Computed values

[DFT-r2SCAN] Tb₄Rh₇Sb₆ in Im-3m: total DOS at the Fermi energy calculated with SOC = 0.47 per eV per atom
[DFT-r2SCAN] Ag₂AuSiS₄ in I-42m: total DOS at the Fermi energy calculated with SOC = 0.76 per eV per atom
[DFT-r2SCAN] La5IrIn in P4/mmm: total DOS at the Fermi energy calculated with SOC = 1.09 per eV per atom
[r2SCAN+rVV10] LaAc₄S₅ in I4/m: total DOS at the Fermi energy calculated with SOC = 0.54 per eV per atom
[DFT-r2SCAN] Sc₅Rh₂Pt in I4/mcm: total DOS at the Fermi energy calculated with SOC = 0.84 per eV per atom, atomisation energy per atom including spin-orbit effects = 5.34 eV/atom
[r2SCAN+rVV10] Ca₁₂Bi₄N₃Se in Im-3m: total DOS at the Fermi energy calculated with SOC = 0.16 per eV per atom
[DFT-r2SCAN] FeNi12Sn3 in P4/mmm: total DOS at the Fermi energy calculated with SOC = 0.44 per eV per atom
[DFT-r2SCAN] Li₄Mg₂PbSn in P-4m2: total DOS at the Fermi energy calculated with SOC = 0.07 per eV per atom